- Y3Ag2Ga in P4/mmm: r2SCAN Y 4d orbital occupancy per atom 2.1, centre of gravity of the occupied Y 4d states with respect to the Fermi energy -2.02 eV, Ag 4d orbital occupancy per atom 9.7, centre of gravity of the occupied Ag 4d states with respect to the Fermi energy -5.26 eV, Ga 4s orbital occupancy per atom 1.2, centre of gravity of the occupied Ga 4s states with respect to the Fermi energy -6.40 eV
- NiRuRh in Imm2: r2SCAN mean atomic volume 12.6 Å^3/atom
- Zr₆CON₂ in R3: r2SCAN Zr 4d orbital occupancy per atom 2.8, centre of gravity of the occupied Zr 4d states with respect to the Fermi energy -2.33 eV, C 2p orbital occupancy per atom 3.2, centre of gravity of the occupied C 2p states with respect to the Fermi energy -3.22 eV, O 2p orbital occupancy per atom 4.9, centre of gravity of the occupied O 2p states with respect to the Fermi energy -6.71 eV
- Sc₂Rh₄InGa in P4/mmm: r2SCAN ε′(633 nm) -2.7, imaginary permittivity ε″ at 633 nm 17